amorphous InGaZnO4 of low density (4.75 g/cm³), In atom (bonded to 4 O; to 5 O without the defect; 3.42 Å from the defect) at an O vacancy holding one H (charge +1; as H on metal; the missing O was bonded to 2 In and 1 Ga; nearest metals Ga at 1.7 Å, In at 2.1 Å, Zn at 3.3 Å, In at 3.4 Å and In at 3.6 Å) by r2SCAN meta-GGA (remark: not checked against measurements; a learned potential made the glass; includes a lasting rearrangement of the glass; without the cell's charged background, about 0.2 eV higher per unit of positive charge; with the core hole its sign may differ) → initial-state In 1s binding-energy shift (relative to its element's mean in the defect-free film) 0.45 eV, initial-state In 1s binding-energy shift (relative to the same atom without the defect) 0.19 eV
amorphous In$_{2}$O$_{3}$, In atom (bonded to 5 O; 2.71 Å from the defect) at an O vacancy (charge +2; the missing O was bonded to 4 In; nearest metals In at 2.2 Å, In at 2.4 Å, In at 2.4 Å, In at 2.7 Å and In at 4.0 Å) by r2SCAN meta-GGA (remark: not checked against measurements; a learned potential made the glass; without the cell's charged background, about 0.2 eV higher per unit of positive charge; with the core hole its sign may differ) → initial-state In 1s binding-energy shift (relative to its element's mean in the defect-free film) 0.37 eV, initial-state In 1s binding-energy shift (relative to the same atom without the defect) 0.12 eV
a-In–Ga–Zn–O with cation ratio In:Ga:Zn = 4:2:3, In atom (neighbours O at 2.07, 2.09, 2.16 and 2.39 Å; H at 1.82 Å; nearest metal Zn at 3.03 Å; 1.82 Å from the defect) at interstitial H (charge -1; as H on metal; nearest metals In at 1.8 Å, Ga at 2.3 Å, Ga at 2.7 Å, Zn at 2.8 Å and Zn at 3.0 Å) by r2SCAN meta-GGA (remark: not checked against measurements; a learned potential made the glass; usually not the lowest form at this charge; without the cell's charged background, about 0.2 eV higher per unit of positive charge; with the core hole its sign may differ) → initial-state In 1s binding-energy shift (relative to its element's mean in the defect-free film) -0.05 eV, initial-state In 1s binding-energy shift (relative to the same atom without the defect) -0.07 eV
a-In–Ga–Zn–O with cation ratio In:Ga:Zn = 2:1:1, In atom (bonded to 4 O; to 5 O without the defect; 2.58 Å from the defect) at an O vacancy (charge 0; the missing O was bonded to 3 In and 1 Zn; nearest metals In at 1.8 Å, In at 2.0 Å, Zn at 2.1 Å, In at 2.6 Å and Ga at 3.3 Å) by r2SCAN meta-GGA (remark: not checked against measurements; a learned potential made the glass; with the core hole its sign may differ) → initial-state In 1s binding-energy shift (relative to its element's mean in the defect-free film) 0.53 eV, initial-state In 1s binding-energy shift (relative to the same atom without the defect) 0.47 eV
In-Zn-O in the amorphous phase (In:Zn at. ratio 1:1), In atom (with a share of the trapped electrons; neighbours O at 2.15, 2.17, 2.28 and 2.40 Å; nearest metal In at 2.83 Å; 1.9 Å from the defect) at an O vacancy (charge 0; the missing O was bonded to 3 In; nearest metals In at 1.8 Å, In at 1.9 Å, In at 2.7 Å, Zn at 3.0 Å and Zn at 3.3 Å) by r2SCAN meta-GGA (remark: not checked against measurements; a learned potential made the glass; with the core hole its sign may differ) → initial-state In 1s binding-energy shift (relative to its element's mean in the defect-free film) 0.69 eV, initial-state In 1s binding-energy shift (relative to the same atom without the defect) 0.22 eV
a-In–Ga–Zn–O with cation ratio In:Ga:Zn = 10:1:1, In atom (bonded to 5 O; 3.37 Å from the defect) at an O vacancy (charge +2; the missing O was bonded to 4 In; nearest metals In at 2.3 Å, In at 2.4 Å, In at 2.4 Å, In at 2.8 Å and In at 3.4 Å) by r2SCAN meta-GGA (remark: not checked against measurements; a learned potential made the glass; without the cell's charged background, about 0.2 eV higher per unit of positive charge; with the core hole its sign may differ) → initial-state In 1s binding-energy shift (relative to its element's mean in the defect-free film) 0.22 eV, initial-state In 1s binding-energy shift (relative to the same atom without the defect) -0.09 eV
amorphous In-Ga-Zn oxide (In:Ga:Zn = 5:1:3), In atom (bonded to 5 O and 1 H; to 5 O without the defect; 2.29 Å from the defect) at interstitial H (charge -1; as H on metal; nearest metals In at 1.8 Å, In at 2.3 Å, In at 2.4 Å, Zn at 2.7 Å and In at 3.4 Å) by r2SCAN meta-GGA (remark: not checked against measurements; a learned potential made the glass; usually not the lowest form at this charge; includes a lasting rearrangement of the glass; without the cell's charged background, about 0.2 eV higher per unit of positive charge; with the core hole its sign may differ) → initial-state In 1s binding-energy shift (relative to its element's mean in the defect-free film) -0.26 eV, initial-state In 1s binding-energy shift (relative to the same atom without the defect) -0.23 eV
In-Ga-O in the amorphous phase (In:Ga at. ratio 3:1), In atom (bonded to 6 O; 3.59 Å from the defect) at an O vacancy holding one H (charge -1; as H on metal; the missing O was bonded to 4 In; nearest metals Ga at 1.6 Å, In at 2.2 Å, In at 2.3 Å, In at 2.6 Å and In at 3.7 Å) by r2SCAN meta-GGA (remark: not checked against measurements; a learned potential made the glass; it may ionize in a larger cell; metals trap two of the electrons, and in HSE06 such forms are almost never as stable as charge +1; without the cell's charged background, about 0.2 eV higher per unit of positive charge; with the core hole its sign may differ) → initial-state In 1s binding-energy shift (relative to its element's mean in the defect-free film) 0.33 eV, initial-state In 1s binding-energy shift (relative to the same atom without the defect) 0.13 eV
amorphous In-Ga-Zn oxide (In:Ga:Zn = 3:1:2), In atom (bonded to 6 O; to 5 O without the defect; 3.86 Å from the defect) at interstitial H (charge +1; as a hydroxyl; nearest metals Zn at 2.3 Å, Zn at 2.3 Å, Zn at 2.5 Å, In at 2.6 Å and In at 2.7 Å) by r2SCAN meta-GGA (remark: not checked against measurements; a learned potential made the glass; without the cell's charged background, about 0.2 eV higher per unit of positive charge; with the core hole its sign may differ) → initial-state In 1s binding-energy shift (relative to its element's mean in the defect-free film) -0.04 eV, initial-state In 1s binding-energy shift (relative to the same atom without the defect) -0.14 eV
a-In–Ga–Zn–O with cation ratio In:Ga:Zn = 3:1:1, In atom (bonded to 5 O; 2.24 Å from the defect) at an O vacancy (charge +2; the missing O was bonded to 2 In and 2 Zn; nearest metals In at 2.2 Å, In at 2.3 Å, Zn at 2.4 Å, Zn at 2.8 Å and Zn at 3.0 Å) by r2SCAN meta-GGA (remark: not checked against measurements; a learned potential made the glass; without the cell's charged background, about 0.2 eV higher per unit of positive charge; with the core hole its sign may differ) → initial-state In 1s binding-energy shift (relative to its element's mean in the defect-free film) 0.39 eV, initial-state In 1s binding-energy shift (relative to the same atom without the defect) 0.42 eV